tetragonal intermetallic Mg₃Sn₅ (space group No. 123)
functional: r²SCAN
energy of formation: 0.02 eV/atom

orthorhombic intermetallic La₂Pd₃Ag (space group No. 62)
functional: r²SCAN
energy of formation: -0.71 eV/atom

orthorhombic intermetallic La₂Au₃Ga (space group No. 25)
functional: r²SCAN
energy of formation: -0.90 eV/atom

cubic lithium copper manganese telluride LiCu₃MnTe₄ (space group No. 215)
functional: r²SCAN
energy of formation: -0.33 eV/atom

monoclinic UFeGe
functional: r²SCAN
energy of formation: -0.31 eV/atom

orthorhombic silver aluminum telluride AgAl₄Te₇ (space group No. 31)
functional: r2SCAN+rVV10
energy of formation: -0.35 eV/atom

trigonal SrGeWO₆ (space group No. 149)
functional: r²SCAN
energy of formation: -2.44 eV/atom

Ta2Mn3Sn (space group P63/mmc)
functional: r²SCAN
energy of formation: -0.05 eV/atom

monoclinic C₆H₈O₅ (space group No. 13)
functional: r2SCAN+rVV10
energy of formation: -0.61 eV/atom

monoclinic intermetallic Pd₃Zn₈ (space group No. 12)
functional: r²SCAN
energy of formation: -0.39 eV/atom

tetragonal strontium niobium oxide SrNb₇O₉ (space group No. 123)
functional: r²SCAN
energy of formation: -2.50 eV/atom

GeAsTe3 (space group P21/m)
functional: r2SCAN+rVV10
energy of formation: 0.02 eV/atom

monoclinic LiBrO₄·H₂O (space group No. 15)
functional: r²SCAN
energy of formation: -0.59 eV/atom

tetragonal gadolinium rhodium boride GdRh₄B₄ (space group No. 137)
functional: r²SCAN
energy of formation: -0.62 eV/atom

hexagonal intermetallic Ti₆CoIn₂ (space group No. 189)
functional: r²SCAN
energy of formation: -0.20 eV/atom

CsAlSi (space group P4/nmm)
functional: r2SCAN+rVV10
energy of formation: -0.14 eV/atom

tetragonal intermetallic TiNbMo (space group No. 107)
functional: r²SCAN
energy of formation: -0.06 eV/atom

orthorhombic potassium strontium indium chloride K₂SrInCl₅ (space group No. 36)
functional: r2SCAN+rVV10
energy of formation: -2.14 eV/atom

KVO2(SeO4)·H2O (space group P21/c)
functional: r²SCAN
energy of formation: -1.54 eV/atom

LaCuZn (space group Pnma)
functional: r²SCAN
energy of formation: -0.29 eV/atom

orthorhombic CsNa₂BS₃ (space group No. 59)
functional: r2SCAN+rVV10
energy of formation: -1.18 eV/atom

rhombohedral CH₃O₄PZn (space group No. 148)
functional: r2SCAN+rVV10
energy of formation: -1.33 eV/atom

Ti2MnCoPt2Ga2 (space group P-4m2)
functional: r²SCAN
energy of formation: -0.65 eV/atom

C26H36CoN2O14 (space group P-1)
functional: r2SCAN+rVV10
energy of formation: -0.47 eV/atom

orthorhombic barium strontium silicide BaSrSi (space group No. 62)
functional: r²SCAN
energy of formation: -0.47 eV/atom

C5H4NO3PSn (space group P21/c)
functional: r2SCAN+rVV10
energy of formation: -0.63 eV/atom

orthorhombic intermetallic Y₂Au₄Al₃ (space group No. 64)
functional: r²SCAN
energy of formation: -0.76 eV/atom

Dy4Zr3O12 (space group P-1)
functional: r²SCAN
energy of formation: -3.87 eV/atom

orthorhombic gadolinium copper germanide Gd₃Cu₄Ge₄ (space group No. 71)
functional: r²SCAN
energy of formation: -0.65 eV/atom

rhombohedral neodymium protactinium oxide NdPaO₄ (space group No. 166)
functional: r²SCAN
energy of formation: -3.96 eV/atom

tetragonal intermetallic Y₂ScPd₂ (space group No. 127)
functional: r²SCAN
energy of formation: -0.73 eV/atom

triclinic Na₂LiIBr₆ (space group No. 1)
functional: r2SCAN+rVV10
energy of formation: -1.00 eV/atom